First-principles data

Q: What does r2SCAN meta-GGA give for the manganese nitride MnN in Cm?
A: The density is 6.10 g/cm³, the energy above competing phases is 22 meV/atom, the cohesive energy is 4.57 eV/atom and the states at Fermi level is 0.29 per eV per atom.